Calculated properties

rutile titanium(IV) oxide (P4₂/mnm), Y dopant on a Ti site (YTi), q = 0, S = 1/2, approximately C1 symmetry; r2SCAN on HSE06 geometries; total spin population on the O atoms 1.08 electrons; total spin population on the Ti atoms -0.09 electrons; total spin population on the Y atoms 0.00 electrons
m-zirconium(IV) oxide, Zn dopant on a Zr site (ZnZr), q = -1, S = 1/2, approximately C1 symmetry; HSE06 (remark: this charge is never the stable one); total spin population on the O atoms 1.03 electrons; total spin population on the Zn atoms 0.00 electrons; total spin population on the Zr atoms -0.03 electrons